First-principles data

formula & space group & case & method & remark & result \\
\hline
Cd$_{2}$Al$_{2}$O$_{4}$Se & P$\bar{3}$m1 & - & HSE06+D3(BJ) & doubtful: it includes the strain energy of another functional's geometry & formation energy -1.90 eV per atom \\
Cu3Ti-type Cu$_{3}$Sn & - & uniaxial [010] strain of +2.4% & GGA-PBEsol & - & electronic density of states near the Fermi level (within about 0.2 eV) 0.262 states/eV per atom; energy difference ΔE with respect to the unstrained lattice 2.188 meV/atom; stress along the uniaxial loading direction (positive for tension) 2.256 GPa \\